DFT results

Calculations on a surface Ti atom (bonded to 5 N, and to N of the adsorbate; 0.2 Å above the adsorbate-free surface's top heavy atom) beside the adsorbed product of the step SiH2(NHtBu)2 → SiH2(NHtBu)* + NHtBu* on pristine TiN(100) (coverage 0.86 per nm²) with r2SCAN+rVV10 (remark: the program warned about the relaxation's electronic state; the product may have lower forms) yield a min. Ti-N bond distance of 2.11 Å, a maximum Ti–N bond length of 2.31 Å and a Ti–N bond length to the adsorbate of 1.97 Å.